Co(NH₃)₆(SeCN)Cl₂ [C2/m, no. 12]; r²SCAN+rVV10; formation energy from the elements: -0.47 eV per atom
Th(AsO4)F [C2/m]; r²SCAN; formation energy from the elements: -2.86 eV per atom
GeMn₂W [I4/mmm, no. 139]; r²SCAN; formation energy from the elements: 0.10 eV per atom
La2Rh4SnAs3 [P-4m2]; r²SCAN; formation energy from the elements: -0.97 eV per atom